Computed values

Bi2ThO4Cl2 (space group I4/mmm) by r²SCAN+D4 → holes' least distance to the next band, among the states near their edge 0.19 eV, hole mass in the lightest direction 0.74 mₑ, hole mass in the heaviest direction 3.42 mₑ, holes' distance to the next band at their edge 0.48 eV
cadmium chloride (space group C2/m) by r²SCAN+D4 → holes' least distance to the next band, among the states near their edge 0.00 eV, hole mass in the lightest direction 1.81 mₑ, hole mass in the heaviest direction 3.96 mₑ, holes' distance to the next band at their edge 0.24 eV